## CoAl (cobalt aluminide) (Pm-3m), O bound to the Al vacancy, O next to 1 Co and 4 Al, one Co atom moved from its own site to a site of Al
r2SCAN results
remark: run without spin, though r2SCAN would give the crystal moments
minimum O-Co distance: 1.90 angstrom
minimum O-Al distance: 1.92 angstrom
O–vacancy distance (vacancy on the nearest ideal Co site): 1.16 angstrom

## aqueous half-reaction [Pt(OH)2(H2O)4]²⁺ + 2 e⁻ ⇌ [Pt(OH)2(H2O)2] + 2 H2O
r2SCAN-D4/SMD//B3LYP-D4 with no outer waters and a literature proton hydration energy results
remark: the same calculation in ωB97M-V/SMD missed its lab check; the method's mean absolute error on like measurements is 0.26 V
standard electrode potential vs SHE: 0.94 V

## amorphous InGaZnO4 quenched at 270 K/ps, O atom (bonded to 1 In and 2 Ga; 3.28 Å from the defect) at interstitial H (charge +1; as a hydroxyl; nearest metals Ga at 2.3 Å, Zn at 2.5 Å, Zn at 2.7 Å, In at 2.8 Å and In at 3.5 Å)
HSE06 on r2SCAN geometries results
remark: such values missed their lab check; a learned potential made the glass; includes a lasting rearrangement of the glass
oxygen-17 quadrupolar coupling C_Q: 4.63 MHz

## gas-phase dissociative ionization e⁻ + GaBr3(py) → GaBr2(py)⁺ + Br + 2 e⁻, py: pyridine
PBE0-D3(BJ)//ωB97X-D3(BJ) results
remark: not checked against measurements
0 K thermochemical threshold energy: 9.77 eV

## SnO2 (P42/mnm) doped on the O site at an atomic ratio Cl/(Cl+O) of 3.12% (1.7×10²¹ cm⁻³), periodic array of neutral dopants, at the undoped r2SCAN lattice, site symmetry mm2
r2SCAN results
remark: the same calculation in HSE06 missed its lab check; another form is close in energy, and other methods may prefer it
change in optical m* on switching on spin-orbit coupling for the pristine host in the rigid-band approximation (RBA) at the same n-type carrier density: 0.0 %

## product complex of the gas-phase protolysis Ru(C2H5)Cp(CO)2 + HCl → Ru(C2H5)Cl(CO)2 + CpH, singlet
PW6B95-D3(BJ)//ωB97X-D3(BJ) results
remark: not checked against measurements
298 K enthalpy referenced to the isolated reactants: 22.8 kJ mol⁻¹

## fourth transition state in the aqueous cleavage of the Si-N bond of Si(NH2)3-N(SiH3)2 (a cluster model of silicon nitride) by HF with H3PO4, 3 further explicit waters, etchant at 1 mol/L, its parts already together, associative path; at this point: H transfer
ωB97M-V/SMD//B3LYP-D4 results
bond order (Wiberg) of the Si–N linkage to the departing fragment: 0.54
intrinsic atomic orbital partial charge on the central silicon atom: 1.76 e
IAO charge on the leaving N: -1.20 e

## aqueous half-reaction [CrO2(OH)2] + 2 H2O + 3 H⁺ + 3 e⁻ ⇌ [Cr(OH)3(H2O)3]
r2SCAN-D4/SMD//B3LYP-D4 with 12 explicit outer waters results
remark: the method's mean absolute error on like measurements is 0.30 V; a species often fell apart among outer waters
standard electrode potential vs SHE: 0.90 V

## I adsorbed on clean Ag(111), coverage 1.2 nm⁻², removal of one surface atom as Ag(g), 0.86 nm² cell
r2SCAN+rVV10 results
remark: not checked against measurements; an upper bound
removal energy at the easiest site found, with any ligands taken from the surface: 3.52 eV

## Ti in place of one Si atom 4.6 Å below the Si-terminated NiSi2(111) surface
BEEF-vdW on rescaled rev-vdW-DF2 geometries results
remark: the same calculation in rev-vdW-DF2 missed its lab check on pure metals
reaction energy ΔE for host + Ti(s) → Ti-substituted host + Si(s): -0.51 eV

## nitrogen substituting for oxygen in amorphous indium gallium zinc oxide (In:Ga:Zn = 1:1:4), at an O site originally bonded to Ga at 1.84 Å, Zn at 1.99 Å, In at 2.18 Å, Zn at 2.25 Å
r2SCAN results
remark: a learned potential made the glass; not checked against measurements, and a related check on crystals missed; a single hole may be bound too weakly; one site in one model
effective U of the defect: 0.47 eV

## 4H-silicon carbide, complex of hydrogen at an interstitial site and hydrogen at an interstitial site, in its lowest form at each charge
DD-r2SCAN results
remark: the pair may not be bound; not checked against measurements
V_rel (q = +2, EF = VBM): 6.2 Å3
charge-state +2 relaxation volume, Fermi level pinned to the conduction band edge: 7.1 Å3
sensitivity of the defect formation energy to biaxial tensile strain in the (001) plane, charge state +2, electron chemical potential at the VBM: -238 meV/%
lowest slope of formation energy vs. tensile strain among defect orientations, uniaxial stress along [100], charge +2, Fermi level at the valence band maximum: -100 meV/%
max. dE_f/dε over orientations (uniaxial stress ∥ [100], tensile ε > 0, q = +2, EF = E_VBM): -92 meV/%

## aqueous cleavage of the Si-Si bond of SiH2-SiH2 in the ring SiH2(SiH2)4 (a cluster model of amorphous silicon) by F⁻, 3 further explicit waters, etchant at 1 mol/L, associative path
ωB97M-V/SMD//B3LYP-D4 results
remark: this method missed its lab check; no saddle was found, so a constrained structure stands in for it
E_elec of the Si–Si cleavage transition state TS2 relative to the sum of the isolated reactant energies: 11.7 kJ mol⁻¹
TS3 electronic energy referenced to the free reactants (Si-O bond-forming step): 10.4 kJ mol⁻¹

## free pair of neutral tantalum and bismuth atoms, lowest electronic state found, relative to the separate atoms
scalar-relativistic r2SCAN results
remark: not checked against measurements
interatomic potential at 1 Å: 353.0 eV
interatomic potential at 1.1 Å: 228.3 eV

## layered hexagonal (held flat) ZnO with Sr on 16.7% of the cation sites, stress-free, one quasi-random Zn40Sr8O48 cell
LDA results
remark: not checked against measurements
a: 3.482 angstrom
unit-cell parameter c: 4.596 angstrom

## aqueous conversion of [Si(C3H2O4)(OH)3]⁻ (trigonal bipyramidal, singlet, ligand bound by 2 carboxyl O) to [Si(C3H2O4)(OH)3]⁻ (tetrahedral, singlet, ligand bound by 1 carboxyl O), ligand, in any protonation state: malonate
PBE0-D3(BJ)/SMD//B3LYP-D4 with no outer waters results
remark: not checked against measurements
standard Gibbs energy change at 25 °C: 1.6 kJ mol⁻¹